First-principles data

alpha-cristobalite SiO2 (101) surface carrying 4.9 × 10¹⁴ single silanols/cm², band of the O-H stretch of hydrogen-bonded OH bonded to Ta (one mode per cell) at the reacting site after the step Ta-O-H* + HfCl4 → Ta-O-HfCl3* + HCl (earlier: TaCl5 binds at O-H and loses Cl as HCl, then H2O replaces the grafted group's Cl with OH, releasing HCl (four times)), 1.6 nm² cell | PBEsol (remark: not checked against measurements; the product may have lower forms; rough, from few k-points) | in-plane infrared intensity I_x + I_y per cell 3000 km/mol
β-Si3N4(0001) surface terminated with 6.0 NH2 and 6.0 NH per nm², band of the bend of NH bonded to two Si (mixed with the rock of NH2 bonded to Si; the lower in wavenumber of 2 such; one mode per cell) at the reacting site before the step N-MoF5* + NH3 → N-MoF4(NH2)* + HF (earlier: MoF6 binds at N-H and loses F as HF; one surface proton had also moved), 1.5 nm² cell | r2SCAN+rVV10 (remark: not checked against measurements) | infrared intensity per cell for polarization perpendicular to the surface 0.2 km/mol